crystal  symmetry  system  functional  length of the most stretched Ga–P bond at 38.5% shear strain [Å]  length of the most stretched Ga–P bond at 42% shear strain [Å]  length of the most stretched Ga–P bond at 45.5% shear strain [Å]  length of the most stretched Ga–P bond at 49% shear strain [Å]  length of the most stretched Ga–P bond at 52.5% shear strain [Å]
gallium phosphide  F-43m  in shear on (111) along [11-2], other stresses relaxed  DFT (r2SCAN)  2.450  2.461  2.472  2.482  2.493